Computed values

RPBE//rev-vdW-DF2 predicts that the reaction HI* + Br* → HBr* + I* on Mo(110) precovered with 6.2 Br per nm² (1.12 nm² cell) (remark: the layer rearranges into a higher form than its reference, and a lower one may exist; the path may rise further; only an estimate, as no saddle converged) has an activation barrier from reactants adsorbed at infinite separation of 1.00 eV and an activation energy of the reverse reaction from the separately adsorbed products of 1.05 eV.
RPBE//rev-vdW-DF2 predicts that the reaction Ru(dmbd)(CO)3* + O* → Ru(CH3C(CH)C(CH2)CH3)(CO)3* + OH* on Ru(0001) precovered with 5.0 O per nm² (1.59 nm² cell, dmbd: 2,3-dimethylbutadiene) has an activation barrier from reactants adsorbed at infinite separation of 1.48 eV.
RPBE//rev-vdW-DF2 gives the Ir(CH2CHCHCH2) + O → Ir(CH2CHCCH2) + OH reaction with all species adsorbed on Ir(211) an activation barrier from reactants adsorbed at infinite separation of 1.85 eV.